r2SCAN+rVV10 run on chlorine-covered silicon (110) surface, reaction P(SiH3)3(g) + Cl* → P(SiH3)2* + SiH3Cl(g) (exchange with a surface group; the two bonds swap partners) at a surface Si atom, cell cross-section 1.25 nm² parallel to the surface (remark: includes the strain of a crowded layer; the saddle may be that of another motion) finished: ZPE correction to the activation barrier, relative to the adsorbed state = 0.08 eV, difference in zero-point energy between the transition state and the separated reactants = 0.08 eV